Q: What does DFT-r2SCAN give for Pt3Al2 (P-3m1)?
A: The bandgap calculated with spin–orbit coupling (SOC) is 0.00 eV.